First-principles data

According to r2SCAN, against HSE06's band edges, V_O in Zr₃GeO₈ in I4̄2m has an EC − ED of the O vacancy of 2.83 eV, an acceptor level above the VBM of 5.18 eV and a deepest defect level measured from the nearest band edge of 2.83 eV.
At the r2SCAN, against HSE06's band edges level, V_O in Hf₂ZrO₆ in P4₂/mnm shows an EC − ED of the O vacancy of 1.40 eV and a deepest defect level measured from the nearest band edge of 2.06 eV.